Calculated properties

compound & space group & system & theory & remark & result \\
\hline
LiFeF$_3$ & Cmc2$_1$, orthorhombic & +2.4% biaxial strain parallel to (001) & DFT (LDA) & - & total magnetic moment per atom 0.00 μB/atom \\
MnCoPd$_3$Ni$_3$ & P-4m2, tetragonal & - & DFT-PBEsol & - & unit-cell edge length a 3.670 Å; lattice parameter c 7.411 Å; density 10.13 g/cm3; mean distance to the closest neighbouring atom 2.538 Å \\
FeCoGeSi & P2$_1$, monoclinic & +0.5% biaxial strain parallel to (001) & DFT-PBE & doubtful & density of electronic states g(E) within roughly 0.2 eV on either side of the Fermi level 0.347 states/eV per atom; spin polarization around the Fermi energy -48.26 % \\
Cs2YAgF6 & Fm-3m & +4.5% biaxial strain in the (110) plane & DFT-r2SCAN & - & total energy per atom referenced to zero strain 12.26 meV per atom; mean in-plane normal stress in the tension-positive convention 2.129 GPa \\
W2CoAl5 & P4/mmm & - & revPBE & - & total magnetic moment per atom 0.21 μB/atom \\
Sr$_2$TiSnO$_6$ & P4/mmm, tetragonal & constrained to the Ba$_2$TiSnO$_6$ lattice & DFT-PBE & without LO-TO splitting & highest-frequency Γ mode without LO–TO splitting 700 cm^-1 \\
TaNbC2 & P4/mmm & - & PET-MAD-S 1.6 (machine-learned potential) & - & E$_f$ -0.72 eV per atom \\
TiPt$_3$SSe$_7$ & Pm, monoclinic & - & PBE+D3(BJ) & doubtful: it relaxed to a cell whose proportions differ from the given one's by over 8% & E$_f$ -0.54 eV per atom \\